Computed values

Q: What does r²SCANh give for MgVSiO5 (No. 9)?
A: The calculated gap between filled and empty levels is 2.174 eV and the largest spin moment on one atom is 0.816 μB.

Q: What does PBEsol give for Ba6NiAu intermetallic (No. 163)?
A: The bulk modulus is 14 GPa.

Task: estimate the BEEF-vdW result for the (11-20) surface of HgInPSe (R3m) (8.4 Å film).
Answer: electron affinity 4.62 eV

Task: estimate the r2SCAN result for TiNbGe2Si2 (No. 5).
Answer: formation energy -0.42 eV/atom

Q: What does HISS give for the (001) facet of RbI3 (rubidium iodide) (No. 62) (14.7 Å thin film) (remark: doubtful: it includes the strain energy of another functional's geometry)?
A: The surface energy is 0.06 J/m2.

Q: What does PBEsol give for the (010) facet of Ag2Te3S (No. 9) (6.0 Å thin film)?
A: The work function is 4.60 eV.

Q: What does r2SCAN give for neutral V_W in SrW4O12 (strontium tungsten oxide) (No. 229) (34-atom supercell)?
A: The density of states within about 0.4 eV of the Fermi level is 0.333 states/eV per atom.

Q: What does PBEsol give for the (100) facet of Ba2AuSe (barium gold selenide) (No. 63) (11.3 Å thin film)?
A: The surface energy is 0.62 J/m2.